DFT results

gas-phase dissociative electron attachment e⁻ + SnH2Me → SnHMe + H⁻ | B2GP-PLYP-D3(BJ)//ωB97X-D3(BJ) (remark: not checked against measurements) | E_th (thermochemical, 0 K): 1.39 eV
dissociative electron ionisation of an isolated TaClBr4 molecule into TaClBr3⁺, atomic bromine and 2 outgoing electrons | ωB97M-V//ωB97X-D3(BJ) (remark: not checked against measurements) | E_th (thermochemical, 0 K): 9.76 eV